Computed values

Zr(NMe2)4 adsorbed on amorphous HfO2 with 6.7 F per nm² (0.84 intact molecules per nm²) was studied in RPBE-D3//r2SCAN+rVV10 (remark: not checked against measurements; one small patch, and a learned potential made the glass; the surface is metastable, as it has a lower form), where its adsorption energy, defined as E(adsorbate/surface) − E(surface) − E(free adsorbate) equals -2.36 eV.

Al-terminated D0₂₃-ZrAl$_{3}$(110) with adsorbed Al(CH$_{3}$CH(CH$_{2}$)CH$_{3}$)2I was studied in optB88-vdW//rev-vdW-DF2 (remark: the same calculation in rev-vdW-DF2 missed its lab check; some starts fell apart, so it may be short-lived), where its energy of adsorption (negative = exothermic) equals -1.66 eV and its formation energy ΔE$_{f}$ with respect to solid aluminum and gaseous CH$_{4}$, HI and H$_{2}$ equals 2.23 eV.

CH3 adsorbed on Si-terminated tetragonal WSi2(112) precovered with 18.5 W per nm² (1.24 nm² cell) was studied in optB88-vdW//rev-vdW-DF2 (remark: the same calculation in rev-vdW-DF2 missed its lab check on clean surfaces; the layer is metastable), where its energy of adsorption (negative = exothermic) equals -3.08 eV and its change in adsorbate binding energy from the clean surface (positive = weakened, negative = strengthened) equals -0.21 eV.

Within RPBE//rev-vdW-DF2, SiH$_{2}$I$_{2}$/iPr-dad-covered CoSi$_{2}$(111) (Si-terminated, 0.7 iPr-dad/nm²) (1.49 nm² cell, iPr-dad: 1,4-diisopropyl-1,4-diazabutadiene) (remark: the same calculation in rev-vdW-DF2 missed its lab check on clean surfaces) is found to have an energy of adsorption (negative = exothermic) of 0.26 eV.